First-principles data

At the rev-vdW-DF2//r²SCAN+rVV10 level, the reaction Hf(MeCp)2Me2 → C14H19Hf* + H* (by C-H scission; Hf(MeCp)2Me2 = dimethylbis(methylcyclopentadienyl)hafnium) at a full inhibitor layer of acetic acid (bound by AcOH → C2H3O2* + ½ H2; 7.4 per nm²), less one molecule per cell, on W (110), bare (surface cell area 1.48 nm²) (remark: not checked against measurements) shows a transition-state energy (relative to the separated reactants) of 2.36 eV and a shift of the transition-state energy by the inhibitor (inhibited less uninhibited surface, each at its best site) of 4.43 eV.
According to ωB97M-V//r²SCAN+rVV10, the reaction O-H* + Hf(NO3)4 → O-Hf(NO3)3* + HNO3 at a full inhibitor layer of acetic acid (bound by AcOH + OH* → C2H3O2* + H2O; 6.7 per nm²), less one molecule per cell, on amorphous HfO2 with 6.7 OH per nm² (1.19 nm² cell) (remark: not checked against measurements; a surface atom is drawn up, over an unknown barrier; from a constrained structure, not a true saddle; one patch of a glass that a learned potential made) has a transition-state energy (relative to the separated reactants) of -0.57 eV, an activation barrier (from the adsorbed state) of 1.13 eV and a shift of the transition-state energy by the inhibitor (inhibited less uninhibited surface, each at its best site) of 1.08 eV.
At the r²SCAN+rVV10 level, the reaction O-H* + Ru(tmm)(CO)3 → O-Ru(CO)3(tmm·H)* (Ru(tmm)(CO)3 = tricarbonyl(trimethylenemethane)ruthenium) at a full inhibitor layer of phenylphosphonic acid (bound by PhPO3H2 + OH* → PC6H6O3* + H2O; 3.4 per nm²) on amorphous SiO2 with 4.1 OH per nm² (1.45 nm² cell) (remark: not checked against measurements; a surface atom is drawn up, over an unknown barrier; from a constrained structure, not a true saddle; one patch of a glass that a learned potential made; the slab has a lower form) shows a transition-state energy (relative to the separated reactants) of 4.37 eV, an activation barrier (from the adsorbed state) of 4.96 eV and a shift of the transition-state energy by the inhibitor (inhibited less uninhibited surface, each at its best site) of 4.21 eV.
According to r²SCAN+rVV10, the reaction C8H18O3P* + H2 → OctPO3H2 + H* at a full inhibitor layer of octylphosphonic acid (bound by OctPO3H2 → PC8H18O3* + ½ H2; 5.4 per nm²) on Cu (111), bare (surface cell area 1.48 nm²) (remark: this method missed its lab check on layers' densities and losses; a higher saddle may lie on the way) has a transition-state energy (relative to the separated reactants) of 0.91 eV and a largest barrier from a minimum on the path itself of 0.67 eV.
According to rev-vdW-DF2//r²SCAN+rVV10, the reaction N-H* + Ru(EtCp)2 → N-Ru(EtCp)* + EtCpH (Ru(EtCp)2 = bis(ethylcyclopentadienyl)ruthenium) at a full inhibitor layer of (3-aminopropyl)triethoxysilane (bound by APTES → SiC9H22NO3* + H*; 1.7 per nm²) on a-Si3N4 with an areal density of 4.3 per nm² for NH2 and 4.3 per nm² for NH (surface cell area 1.16 nm²) (remark: not checked against measurements; an unconfirmed saddle; its edge-sharing tetrahedra may be unusually reactive; one patch of a glass that a learned potential made; the reference layer relaxed to a lower form; the slab has a lower form) has a transition-state energy (relative to the separated reactants) of 1.99 eV, an activation barrier (from the adsorbed state) of 2.77 eV and a shift of the transition-state energy by the inhibitor (inhibited less uninhibited surface, each at its best site) of 0.36 eV.
At the r²SCAN+rVV10 level, the reaction [C4H9S]* + InMe3 → Me* + [C4H9S]InMe2 (InMe3 = trimethylindium) at a full inhibitor layer of butanethiol (bound by BuSH → C4H9S* + ½ H2; 5.6 per nm²), less one molecule per cell, on pristine TiN(100) (surface cell area 1.78 nm²) (remark: not checked against measurements; from a constrained structure, not a true saddle; the products lie above the transition state; the reference layer relaxed to a lower form; the top may be a constrained point on the way into the layer) shows a transition-state energy (relative to the separated reactants) of 0.00 eV.
At the HSE06-D3(BJ)//r²SCAN+rVV10 level, the reaction O-H* + MoCl5 → O-MoCl4* + HCl at a full inhibitor layer of (dimethylamino)trimethylsilane (bound by SiMe3(NMe2) + H* → SiC3H9* + C2H7N; 2.3 per nm²) on rutile SnO2(110) with 4.7 nm⁻² terminal OH and 4.7 nm⁻² bridging OH (surface cell area 1.29 nm²) (remark: not checked against measurements; a higher saddle may lie on the way; from a constrained structure, not a true saddle; sensitive to the slab's thickness) shows a transition-state energy (relative to the separated reactants) of 1.34 eV, an activation barrier (from the adsorbed state) of 1.86 eV and a shift of the transition-state energy by the inhibitor (inhibited less uninhibited surface, each at its best site) of 2.87 eV.
According to optB88-vdW//r²SCAN+rVV10, the reaction GaCl3 → GaCl2* + Cl* at a full inhibitor layer of aniline (bound by aniline + OH* → C6H6N* + H2O; 4.5 per nm²) on amorphous Al2O3 surface with an OH density of 7.2 nm⁻² (surface cell area 1.11 nm²) (remark: not checked against measurements; one patch of a glass that a learned potential made; the slab has a lower form) has a transition-state energy (relative to the separated reactants) of 0.44 eV, an activation barrier (from the adsorbed state) of 1.07 eV and a shift of the transition-state energy by the inhibitor (inhibited less uninhibited surface, each at its best site) of 2.08 eV.
At the r²SCAN+rVV10 level, the reaction [C7H5O2]* + Ru(EtCp)2 → EtCp* + [C7H5O2]Ru(EtCp)* (Ru(EtCp)2 = bis(ethylcyclopentadienyl)ruthenium) at a full inhibitor layer of benzoic acid (bound by PhCOOH → C7H5O2* + ½ H2; 1.9 per nm²) on Ru (0001), bare (surface cell area 1.57 nm²) (remark: not checked against measurements; from a constrained structure, not a true saddle; its electronic state is in doubt) shows a transition-state energy (relative to the separated reactants) of 3.67 eV and an activation barrier (from the adsorbed state) of 4.63 eV.
At the optB88-vdW//r²SCAN+rVV10 level, the reaction MoCl5 → MoCl4* + Cl* at a full inhibitor layer of butanethiol (bound by BuSH → C4H9S* + ½ H2; 5.0 per nm²), less one molecule per cell, on molybdenum (110) surface with an ordered (2×1) oxygen adlayer in three-fold hollows at half-monolayer coverage (surface cell area 1.82 nm²) (remark: not checked against measurements; an unconfirmed saddle; the reference layer relaxed to a lower form) shows a transition-state energy (relative to the separated reactants) of -1.34 eV.
At the r²SCAN+rVV10 level, the reaction Ru(EtCp)2 → C14H17Ru* + H* (by C-H scission; Ru(EtCp)2 = bis(ethylcyclopentadienyl)ruthenium) at a full inhibitor layer of bis(dimethylamino)dimethylsilane (bound by SiMe2(NMe2)2 + H* → SiC4H12N* + C2H7N; 1.9 per nm²) on OH-terminated disordered RuO2 layer on Ru(0001) at 3.8 OH/nm², modelling native ruthenium oxide (surface cell area 1.57 nm²) (remark: not checked against measurements; an unconfirmed saddle; one patch of a glass that a learned potential made) shows a transition-state energy (relative to the separated reactants) of 2.12 eV, an activation barrier (from the adsorbed state) of 2.95 eV and a shift of the transition-state energy by the inhibitor (inhibited less uninhibited surface, each at its best site) of 2.54 eV.
According to HSE06-D3(BJ)//r²SCAN+rVV10, the reaction Ru(C5H5)* + H2 → RuH(C5H5)* + H* (with that H on an atom that held the fragment) on amorphous TiO2, 4.1 OH per nm², after the RuCp2 reaction O-H* + RuCp2 → O-Ru(C5H5)* + CpH (surface cell area 1.46 nm²) (remark: not checked against measurements; a lower path may exist; one patch of a glass that a learned potential made) has a transition-state energy (relative to the separated reactants) of 0.79 eV.
According to HSE06-D3(BJ)//r²SCAN+rVV10, the reaction Si-H* + MoF6 → Si-MoF5* + HF on 4H-SiC(0001) slab with every top-layer silicon atom terminated by one hydrogen atom (surface cell area 0.98 nm²) (remark: r2SCAN+rVV10 missed its lab check on barriers; its electronic state is in doubt; on the hexagonally stacked one of this polytype's two terraces) has a transition-state energy (relative to the separated reactants) of 1.89 eV.
According to rev-vdW-DF2//r²SCAN+rVV10, the reaction Mo(PhEt)2 → C16H19Mo* + H* (by C-H scission, with the H going to the surface's N; Mo(PhEt)2 = bis(ethylbenzene)molybdenum) on clean distorted cubic-phase TaN(100) (surface cell area 1.54 nm²) (remark: r2SCAN+rVV10 missed its lab check on barriers; a higher saddle may lie on the way; a structure isn't fully relaxed; its electronic state is in doubt; the ideal slab's distortion is peculiar to this cell) has a transition-state energy (relative to the separated reactants) of -0.53 eV.
At the optB88-vdW//r²SCAN+rVV10 level, the reaction O-H* + HfCl4 → O-HfCl3* + HCl at a full inhibitor layer of (dimethylamino)trimethylsilane (bound by SiMe3(NMe2) + H* → SiC3H9* + C2H7N; 3.4 per nm²), less one molecule per cell, on (OH + H)/Si(100)-(2×1) (1 OH and 1 H per dimer, all OH on the same side of the row) (surface cell area 1.18 nm²) (remark: not checked against measurements; from a constrained structure, not a true saddle) shows a transition-state energy (relative to the separated reactants) of -0.09 eV, an activation barrier (from the adsorbed state) of 1.00 eV and a shift of the transition-state energy by the inhibitor (inhibited less uninhibited surface, each at its best site) of 0.51 eV.
According to r²SCAN+rVV10, the reaction MoO2Cl2 → MoO2Cl* + Cl* at a full inhibitor layer of butanethiol (bound by BuSH → C4H9S* + ½ H2; 7.0 per nm²), less one molecule per cell, on bare Rh(111) (0.99 nm² cell) (remark: not checked against measurements; r2SCAN+rVV10's magnetism here may be an artefact; the reference layer relaxed to a lower form) has a transition-state energy (relative to the separated reactants) of 0.88 eV, an activation barrier (from the adsorbed state) of 1.58 eV and a reaction energy (from the separated reactants to the adsorbed products) of 0.87 eV.